DFT results

| formula | case | theory | remark | result |
|---|---|---|---|---|
| silanol-terminated SiO$_2$ (α-cristobalite, (101) face) with 4.9 single ≡Si–OH sites per nm² | C atom (in C4H13N2OSn; bonded to 3 H and N; one of 4 alike) of the adsorbed product of the step O-Sn(NMe2)3* + H2O → O-Sn(NMe2)2(OH)* + HNMe2 (earlier: Sn(NMe2)4 binds at O-H and loses NMe2 as HNMe2), coverage 0.61 × 10¹⁴ cm⁻² | PBEsol ΔSCF on r2SCAN+rVV10 geometries | its lab check passed, but had no case like this; the product may have lower forms | core-level C 1s binding energy (from the vacuum level of the adsorbate-free surface, calibrated to one measured line) 291.18 eV |
| Ru(0001) slab with an ordered (2×2) overlayer of O adatoms in threefold hcp positions (¼ monolayer) | C atom (bonded to H and 2 O) of intact adsorbed HCOOH, coverage 0.99 × 10¹⁴ cm⁻² | r2SCAN ΔSCF on r2SCAN+rVV10 geometries | - | core-level C 1s binding energy (from the Fermi level, calibrated to one measured line) 287.50 eV |
| Si(100)-(2×1), with one H on each dimer atom | C atom (in C5H6F3O2; bonded to 3 H and C) of reacted trifluoroacetylacetone (enol) (turned into C5H6F3O2 (with H from the slab, on Si)), coverage 0.85 per nm² | r2SCAN ΔSCF on r2SCAN+rVV10 geometries | its lab check passed, but had no case like this; other products may be lower | core-level C 1s binding energy (from the vacuum level of the adsorbate-free surface, calibrated to one measured line) 289.97 eV |
| (-111)-oriented monoclinic HfO$_2$ after surface hydroxylation (2.3 × 10¹⁴ terminal and 2.3 × 10¹⁴ bridging OH groups/cm²) | C atom (bonded to H, C and S; one of 2 alike) of intact adsorbed thiophene, coverage 0.76 × 10¹⁴ cm⁻² | r2SCAN ΔSCF on r2SCAN+rVV10 geometries | its lab check passed, but had no case like this | core-level C 1s binding energy (from the vacuum level of the adsorbate-free surface, calibrated to one measured line) 290.06 eV |
| Mo(110), with half a layer of O in threefold hollows (2×1) | C atom (in C5O5W; bonded to O and W; one of 5 alike) of reacted W(CO)6 (split into C5O5W (on Mo and O) and CO (on Mo)), coverage 0.89 per nm² | r2SCAN ΔSCF on r2SCAN+rVV10 geometries | its lab check passed, but had no case like this; other products may be lower | core-level C 1s binding energy (from the Fermi level, calibrated to one measured line) 286.13 eV |